DFT results

NaInSe2 in P-3m1, -2% biaxial strain in the (0001) plane
functional: HSE06
calculated minimum vertical band gap: 2.141 eV

Ca4P2O in I4/mmm
functional: mBJ
calculated minimum vertical band gap: 2.151 eV

NaIrS2 in R-3m
functional: DD-RSH-CAM
calculated minimum vertical band gap: 2.564 eV

Cs2As2TeSSe4 in P1
functional: r2SCAN
calculated minimum vertical band gap: 0.767 eV

strontium selenate (SrSeO4) in I4_1/a, (001) in-plane biaxial strain of -2.25%, no out-of-plane cell relaxation
functional: B1WC
calculated minimum vertical band gap: 5.748 eV

KAgZrF6 in P312, at p = 10 GPa
functional: PBEsol
calculated minimum vertical band gap: 3.074 eV

Cs2NaLuI6 in Fm-3m
functional: RS-DDH
calculated minimum vertical band gap: 5.406 eV

Sc2OS2 in Cmc2_1
functional: HISS
calculated minimum vertical band gap: 3.472 eV